Simulation summary

Formula	Symmetry	Method	Result
BiGaSe₃	P2₁/m	r²SCAN+rVV10	electrons per atom (filled shells, Bi 6s) 2.0; band centre from the valence band top (filled shells, Bi 6s) -10.27 eV; electrons per atom (filled shells, Bi 6p) 2.3; electrons per atom (filled shells, Ga 4s) 1.0; band centre from the valence band top (filled shells, Ga 4s) -7.32 eV; electrons per atom (filled shells, Ga 4p) 1.7
Ca₄OSb₂	P2₁/m	r²SCAN+rVV10	electrons per atom (filled shells, Sb 5s) 1.8; band centre from the valence band top (filled shells, Sb 5s) -8.30 eV; electrons per atom (filled shells, Sb 5p) 4.9; band centre from the valence band top (filled shells, Sb 5p) -1.37 eV; electrons per atom (filled shells, O 2p) 5.4; band centre from the valence band top (filled shells, O 2p) -3.73 eV
H₇Rh₂Sr	Cmmm	r2SCAN	electrons per atom (filled shells, Rh 4d) 8.4; band centre from the Fermi level (filled shells, Rh 4d) -3.17 eV; electrons per atom (filled shells, H 1s) 1.2; band centre from the Fermi level (filled shells, H 1s) -5.93 eV
In₈Mg₄Ni₃	P4̄m2	r2SCAN	electrons per atom (filled shells, Ni 3d) 9.0; band centre from the Fermi level (filled shells, Ni 3d) -1.77 eV; electrons per atom (filled shells, In 5s) 1.4; band centre from the Fermi level (filled shells, In 5s) -5.39 eV; electrons per atom (filled shells, In 5p) 2.3; band centre from the Fermi level (filled shells, In 5p) -3.25 eV
C₂GeSTa₄	P6̄m2	r2SCAN	electrons per atom (filled shells, Ta 5d) 3.9; band centre from the Fermi level (filled shells, Ta 5d) -4.27 eV; electrons per atom (filled shells, Ge 4s) 1.4; band centre from the Fermi level (filled shells, Ge 4s) -9.34 eV; electrons per atom (filled shells, Ge 4p) 2.9; band centre from the Fermi level (filled shells, Ge 4p) -3.49 eV
Ba3Sr3AgZn2	P-62m	r2SCAN	electrons per atom (filled shells, Ba 5p) 6.0; band centre from the Fermi level (filled shells, Ba 5p) -14.48 eV; electrons per atom (filled shells, Ag 4d) 9.9; band centre from the Fermi level (filled shells, Ag 4d) -4.77 eV; electrons per atom (filled shells, Zn 3d) 10; band centre from the Fermi level (filled shells, Zn 3d) -7.18 eV
C10H8F6N8O	Cc	r²SCAN+rVV10	electrons per atom (filled shells, N 2p) 3.5; band centre from the valence band top (filled shells, N 2p) -5.16 eV; electrons per atom (filled shells, F 2p) 5.2; band centre from the valence band top (filled shells, F 2p) -6.33 eV
Ag₄Ga₄Zn	I4/mmm	r2SCAN	electrons per atom (filled shells, Ga 4p) 2.3; band centre from the Fermi level (filled shells, Ga 4p) -4.12 eV
CuOSbSe₂Sr	P2₁/m	r2SCAN	electrons per atom (filled shells, O 2p) 5.1; band centre from the valence band top (filled shells, O 2p) -3.85 eV; electrons per atom (filled shells, Se 4p) 4.9; band centre from the valence band top (filled shells, Se 4p) -2.99 eV
α-silver vanadium trioxide	-	r2SCAN	electrons per atom (filled shells, Ag 4d) 9.8; band centre from the valence band top (filled shells, Ag 4d) -1.66 eV; electrons per atom (filled shells, V 3d) 3.0; band centre from the valence band top (filled shells, V 3d) -4.28 eV; electrons per atom (filled shells, O 2p) 4.8; band centre from the valence band top (filled shells, O 2p) -3.59 eV
C3H4CdIN3S	P21/c	r²SCAN+rVV10	electrons per atom (filled shells, Cd 4d) 10; band centre from the valence band top (filled shells, Cd 4d) -7.38 eV; electrons per atom (filled shells, C 2p) 2.6; band centre from the valence band top (filled shells, C 2p) -5.72 eV; electrons per atom (filled shells, N 2p) 3.3; band centre from the valence band top (filled shells, N 2p) -5.27 eV
Ag3PdCl8	R-3m	r²SCAN+rVV10	electrons per atom (filled shells, Ag 4d) 9.8; band centre from the Fermi level (filled shells, Ag 4d) -2.53 eV; electrons per atom (filled shells, Pd 4d) 8.2; band centre from the Fermi level (filled shells, Pd 4d) -4.82 eV; electrons per atom (filled shells, Cl 3p) 5.4; band centre from the Fermi level (filled shells, Cl 3p) -3.06 eV
FFeO₄Se	P1̄	r²SCAN+U	electrons per atom (filled shells, Fe 3d) 5.6; band centre from the valence band top (filled shells, Fe 3d) -5.65 eV; electrons per atom (filled shells, Se 4p) 1.4; band centre from the valence band top (filled shells, Se 4p) -5.47 eV; electrons per atom (filled shells, O 2p) 4.9; band centre from the valence band top (filled shells, O 2p) -2.35 eV
Cu₂S₄TiTl₂	P4₂/mcm	r2SCAN	electrons per atom (filled shells, Tl 6s) 1.9; band centre from the valence band top (filled shells, Tl 6s) -4.87 eV; electrons per atom (filled shells, Tl 6p) 0.9; electrons per atom (filled shells, Cu 3d) 9.7; band centre from the valence band top (filled shells, Cu 3d) -2.06 eV; electrons per atom (filled shells, Ti 3d) 2.9
AgGe₂O₇Zr	C2	r2SCAN	electrons per atom (filled shells, Ge 4p) 0.9; band centre from the valence band top (filled shells, Ge 4p) -4.29 eV; electrons per atom (filled shells, O 2p) 5.0; band centre from the valence band top (filled shells, O 2p) -2.60 eV
Ba₁₀O₃Sb₄	I4/mmm	r²SCAN+rVV10	electrons per atom (filled shells, O 2p) 5.3; band centre from the Fermi level (filled shells, O 2p) -4.38 eV
ordered Cd₀.₅Zn₀.₅S	P3m1	r2SCAN	electrons per atom (filled shells, Cd 4d) 10; band centre from the valence band top (filled shells, Cd 4d) -7.69 eV; electrons per atom (filled shells, Zn 3d) 10; band centre from the valence band top (filled shells, Zn 3d) -6.16 eV; electrons per atom (filled shells, S 3p) 5.2; band centre from the valence band top (filled shells, S 3p) -2.34 eV
Ni₂Tb₂Zn	Immm	r2SCAN	electrons per atom (filled shells, Tb 5d) 2.4; band centre from the Fermi level (filled shells, Tb 5d) -2.24 eV; electrons per atom (filled shells, Ni 3d) 8.9; band centre from the Fermi level (filled shells, Ni 3d) -2.02 eV; electrons per atom (filled shells, Zn 3d) 9.9; band centre from the Fermi level (filled shells, Zn 3d) -7.33 eV
pyrochlore-type lanthanum zirconium oxide	-	r2SCAN	electrons per atom (filled shells, La 5d) 1.1; band centre from the valence band top (filled shells, La 5d) -2.25 eV; electrons per atom (filled shells, La 4f) 0.2; band centre from the valence band top (filled shells, La 4f) -1.23 eV; electrons per atom (filled shells, Zr 4d) 1.7; band centre from the valence band top (filled shells, Zr 4d) -2.63 eV
Ba₉Ge₃N₂	P3̄m1	r2SCAN	electrons per atom (filled shells, Ba 5p) 6.0; band centre from the Fermi level (filled shells, Ba 5p) -14.10 eV; electrons per atom (filled shells, Ge 4s) 1.8; band centre from the Fermi level (filled shells, Ge 4s) -6.99 eV; electrons per atom (filled shells, Ge 4p) 4.1; band centre from the Fermi level (filled shells, Ge 4p) -0.82 eV
BiS₄Tl₅	C2/m	r²SCAN+rVV10	electrons per atom (filled shells, Tl 6s) 1.7; band centre from the valence band top (filled shells, Tl 6s) -4.81 eV; electrons per atom (filled shells, Tl 6p) 1.1; electrons per atom (filled shells, Bi 6s) 2.0; band centre from the valence band top (filled shells, Bi 6s) -9.96 eV; electrons per atom (filled shells, Bi 6p) 2.1
Tl2OsBr2Cl4	C2/m	r²SCAN+rVV10	electrons per atom (filled shells, Tl 6s) 2.0; band centre from the valence band top (filled shells, Tl 6s) -4.19 eV; electrons per atom (filled shells, Tl 6p) 0.8; electrons per atom (filled shells, Os 5d) 6.1; band centre from the valence band top (filled shells, Os 5d) -3.51 eV; electrons per atom (filled shells, Br 4p) 5.2
F₉HfIn₃	Cc	r2SCAN	electrons per atom (filled shells, F 2p) 5.5; band centre from the valence band top (filled shells, F 2p) -4.90 eV
As₃In₂Na₂	C2/m	r²SCAN+rVV10	electrons per atom (filled shells, In 5s) 1.1; band centre from the Fermi level (filled shells, In 5s) -6.72 eV; electrons per atom (filled shells, In 5p) 1.7; electrons per atom (filled shells, As 4s) 1.6; band centre from the Fermi level (filled shells, As 4s) -11.05 eV; electrons per atom (filled shells, As 4p) 3.9
CrLiO₄Rb	P31c	r2SCAN	electrons per atom (filled shells, Rb 4p) 6.0; band centre from the valence band top (filled shells, Rb 4p) -8.26 eV; electrons per atom (filled shells, Cr 3d) 3.9; band centre from the valence band top (filled shells, Cr 3d) -3.42 eV; electrons per atom (filled shells, O 2p) 4.8; band centre from the valence band top (filled shells, O 2p) -1.80 eV
C7H4O2ClF	P-1	r²SCAN+rVV10	electrons per atom (filled shells, C 2p) 2.6; band centre from the valence band top (filled shells, C 2p) -4.82 eV; electrons per atom (filled shells, H 1s) 0.6; band centre from the valence band top (filled shells, H 1s) -6.02 eV; electrons per atom (filled shells, O 2p) 4.7; band centre from the valence band top (filled shells, O 2p) -4.01 eV
BaIn₄Rh₂Sr	Amm2	r2SCAN	electrons per atom (filled shells, Ba 5p) 5.9; band centre from the Fermi level (filled shells, Ba 5p) -13.55 eV; electrons per atom (filled shells, Rh 4d) 8.6; band centre from the Fermi level (filled shells, Rh 4d) -1.95 eV; electrons per atom (filled shells, In 5s) 1.2; band centre from the Fermi level (filled shells, In 5s) -5.63 eV
I₂O₂Sr₃	C2/m	r²SCAN+rVV10	electrons per atom (filled shells, O 2p) 5.4; band centre from the valence band top (filled shells, O 2p) -0.70 eV; electrons per atom (filled shells, I 5p) 5.7; band centre from the valence band top (filled shells, I 5p) -2.17 eV
C15H15N5O3Zn	P-1	r²SCAN+rVV10	electrons per atom (filled shells, N 2p) 3.7; band centre from the valence band top (filled shells, N 2p) -5.62 eV; electrons per atom (filled shells, H 1s) 0.7; band centre from the valence band top (filled shells, H 1s) -6.95 eV
Ag₃Ba₂In₄Zn	P4̄m2	r2SCAN	electrons per atom (filled shells, In 5s) 1.5; band centre from the Fermi level (filled shells, In 5s) -5.33 eV; electrons per atom (filled shells, In 5p) 2.6; band centre from the Fermi level (filled shells, In 5p) -2.06 eV
C₈H₂Cl₂O₄Zn	P2₁/c	r²SCAN+rVV10	electrons per atom (filled shells, Zn 3d) 9.9; band centre from the valence band top (filled shells, Zn 3d) -4.64 eV; electrons per atom (filled shells, H 1s) 0.7; band centre from the valence band top (filled shells, H 1s) -5.85 eV; electrons per atom (filled shells, C 2p) 2.4; band centre from the valence band top (filled shells, C 2p) -5.16 eV
CdCl₉Cs₃Mn₂	P3̄m1	r²SCAN+U+rVV10	electrons per atom (filled shells, Cl 3p) 5.7; band centre from the valence band top (filled shells, Cl 3p) -1.70 eV